{"formula": "zinc-blende GeSi", "sg": "F-43m", "case": "Li on Ge's site", "xc": "HSE06", "remark": "a charge may not be stable", "most positive stable charge state [e]": 1, "lowest stable charge state q [e]": -3}
{"formula": "elementary step CCN* + * → C2* + N* on NiSi2(111) with Si termination", "xc": "RPBE//rev-vdW-DF2", "remark": "not checked against measurements", "reaction energy relative to isolated adsorbed species, without coadsorbate interactions [eV]": 1.42}
{"formula": "cyclo-CH(SiI)CHCHCHCH adsorption structure on CoSi(100) with Co/Si surface termination", "xc": "r2SCAN+rVV10//rev-vdW-DF2", "remark": "the same calculation in rev-vdW-DF2 missed its lab check; the slab's lower magnetic state isn't used", "reaction energy of formation from gaseous HI, SiH4, CH4 and H2 [eV]": 3.06}
{"formula": "monoclinic ZrO2", "sg": "P21/c", "case": "Ge on Zr's site next to interstitial F, charge -1, on the O site with 3 Zr at 2.05 to 2.16 Å", "xc": "r2SCAN", "remark": "such values missed their lab check", "ΔEB(O 1s) w.r.t. perfect bulk (initial-state approx., 1 atom, 3.2 Å from defect center) [eV]": -0.37, "ΔEB(O 1s) w.r.t. perfect bulk (initial-state approx., 1 atom, 3.3 Å from defect center) [eV]": -0.22, "ΔEB(O 1s) w.r.t. perfect bulk (initial-state approx., 1 atom, 3.5 Å from defect center) [eV]": -0.35, "ΔEB(O 1s) w.r.t. perfect bulk (initial-state approx., 1 atom, 3.7 Å from defect center) [eV]": 0.49, "ΔEB(O 1s) w.r.t. perfect bulk (initial-state approx., 1 atom, 3.8 Å from defect center) [eV]": -0.35}
{"formula": "bare Si(100) in the p(2×2) buckled-dimer reconstruction", "case": "B atom (in BF2; bonded to 2 F, and to Si of the surface) of reacted BF3 (split into BF2 (on Si) and F (on Si)), areal coverage of 0.85 per square nanometer", "xc": "PBEsol ΔSCF on r2SCAN+rVV10 geometries", "remark": "not checked against measurements; other products may be lower; less sure, as electrons probably drifted into a level that the hole pulls down", "shift in B 1s core ionisation energy relative to boron attached to 3 F in BF3 gas [eV]": -5.32}
{"formula": "GaAs:C (F-43m, [C] = 1.4×10²¹ cm⁻³, 6.25% of the As sublattice)", "case": "periodic dopants in charge state q = 0, undoped lattice parameters from r2SCAN, w/o SOC", "xc": "TASK on r2SCAN geometries", "remark": "the same calculation in HSE06 missed its lab check", "computed Eg(charged) − Eg(neutral) for the undoped host with as many holes in jellium [eV]": 0.013, "optical gap widening in a charged cell of the undoped host with as many holes and a uniform negative background [eV]": 0.648, "optical effective mass of the undoped host with the same number of holes in a jellium background [m₀]": 0.429, "unscreened plasma energy Ep of the host crystal with the same hole density compensated by jellium instead of dopant ions [eV]": 2.10}
{"formula": "Ge-doped InGaZnO4 (R3m, 11.1% of Ga sites substituted, 1.4×10²¹ cm⁻³)", "case": "crystalline, separate Ga and Zn layers, periodic dopants (q = 0), undoped r2SCAN cell, w/o SOC", "xc": "LAK on r2SCAN geometries", "remark": "the same calculation in HSE06 missed its lab check", "conductivity effective mass along c (pristine host, rigid-band model, same electron density) [m₀]": 0.518, "Drude effective mass transverse to the c axis of the dopant-free host with the same number of electrons in rigid bands [m₀]": 0.444}
{"formula": "wurtzite AlN", "sg": "P63mc", "case": "Cl on N's site, charge +1, spin 1/2, about Cs symmetry, nucleus: N with 4 Al at 1.85 to 1.93 Å, 1.85 Å from the atom with the most spin, mean of 2 alike", "xc": "PBEsol on HSE06 geometries", "isotropic part of the nitrogen-14 hyperfine tensor [MHz]": 33.0, "¹⁴N anisotropic hyperfine constant b (A∥ = a + 2b) [MHz]": 1.93, "quadrupolar coupling constant CQ for nitrogen-14 [MHz]": -0.28, "∫(ρ↑ − ρ↓) dV over the atom's Voronoi cell [electrons]": 0.051}
{"formula": "2×1-reconstructed clean Ge(001) surface at +1.5% biaxial in-plane strain", "case": "reaction Si2H6(g) → SiH3* + SiH3* (dissociative adsorption; the two halves go to facing atoms of two dimer rows) at whichever two nearby dimer atoms give the lowest path (bare Ge and bare Ge), A = 2.64 nm² per surface cell", "xc": "transition-state theory on RPBE//r2SCAN+rVV10", "remark": "r2SCAN+rVV10 missed its lab check on barriers; a lower path may exist", "log10(rate/s⁻¹) per free site from the gas at 1 Torr, 300 °C": -11.5, "log10(rate/s⁻¹) per free site from the gas at 1 Torr, 400 °C": -9.6, "log10(rate/s⁻¹) per free site from the gas at 1 Torr, 500 °C": -8.2}
{"formula": "baddeleyite-type HfO2", "case": "yttrium-for-hafnium substitution (Y_Hf), minimum-energy configuration at every charge state", "xc": "DD-r2SCAN", "remark": "not checked against measurements", "relaxation volume (charge state -1, electron reservoir at the VBM) [Å³]": 7.9, "trace of the relaxation volume tensor for q = -1, EF at the CBM [Å³]": 6.7, "sensitivity of the defect formation energy to biaxial tensile strain in the (001) plane, charge state -1, electron chemical potential at the VBM [meV/%]": -160, "linear coefficient of E_f(ε) for uniaxial stress in the [100] direction, ε > 0 in tension, charge state -1, εF at the VBM [meV/%]": -85}
{"formula": "gaseous W(C6H6)2", "case": "from the crystal with space group Pa-3, 4 formula units per primitive cell, hypothetical packing copied from the Cr analogue", "xc": "rev-vdW-DF2", "total dipole moment μ_tot [D]": 0.00, "minimum harmonic wave number [cm⁻¹]": 35, "mean bond length ⟨d(W–C)⟩ [Å]": 2.279}
{"formula": "amorphous SiO2 with 4.1 OH per nm², carrying the product of O-H* + MoOCl4 → O-MoOCl3* + HCl", "case": "reaction MoOCl3* + H2 → MoHOCl2* + HCl, 1.45 nm² cell", "xc": "HSE06-D3(BJ)//r2SCAN+rVV10", "remark": "not checked against measurements; one patch of a glass that a learned potential made; the slab has a lower form", "activation energy Ea referenced to the adsorbed state [eV]": 1.26, "ΔETS (vs. separated reactants) [eV]": 1.22, "ΔE, separated reactants → adsorbed products [eV]": 0.43, "reaction energy from the separated reactants to the separated products [eV]": 0.84, "desorption energy E_des of the gas-phase product [eV]": 0.42}